DFT results

Compound, Symmetry, Case, Theory, BSE core-exciton binding energy of the first F K-edge peak [eV], F K-edge linear dichroism [Mb]
calcium indium fluoride CaIn2F8, No. 14, element: F, BSE on r2SCAN, 1.4, 1.81